DFT results

compound	space group	system	method	remark	result
α-aluminum(III) oxide	R-3c	Ru interstitial (Ru_i), charge -1, spin 1/2, about C1 symmetry, nucleus: Al with 6 O at 1.80 to 1.99 Å, 4.55 Å from the atom with the most spin	HSE06	this charge is never the stable one	²⁷Al nuclear quadrupole coupling constant (NQCC) -4.97 MHz; asymmetry parameter η 0.49; integrated spin magnetization in the atom's Voronoi volume 0.007 electrons; PAW-sphere s spin population of the atom 0.004 electrons; p-projected spin magnetization within the atom's PAW sphere 0.003 electrons; d-projected spin magnetization within the atom's PAW sphere 0.001 electrons
wurtzite aluminium nitride	-	substitutional Ti on the Al site complexed with substitutional Hf on the Al site (Ti_Al–Hf_Al), charge +1, spin 1/2, about Cs symmetry, nucleus: Al with 4 N at 1.87 to 1.90 Å, 3.17 Å from the atom with the most spin, mean of 2 alike	PBEsol on HSE06 geometries	-	²⁷Al nuclear quadrupole coupling constant (NQCC) 1.98 MHz; integrated spin magnetization in the atom's Voronoi volume 0.004 electrons